{"formula": "TiMoZn4", "sg": "F-43m", "xc": "revTPSS", "calculated bandgap energy [eV]": 0.00}
{"formula": "Cd3HgTe4", "sg": "Amm2", "xc": "DFT (PBEsol)", "calculated bandgap energy [eV]": 0.33, "experiment": "Cd0.75Hg0.25Te (alloy, F-43m): optical gap = 1.15 eV (film, electrodeposited as x = 0.72, annealed at 300 C with Hg loss, optical absorption)"}
{"formula": "BaTiO3", "sg": "C2221", "xc": "GW (G0W0 from PBEsol)", "calculated bandgap energy [eV]": 3.71, "experiment": "BaTiO3 (tetragonal, P4mm): band gap = 3.3 eV"}
{"formula": "Mg2OsRuO8", "sg": "P2", "xc": "optB86b-vdW", "calculated bandgap energy [eV]": 0.00}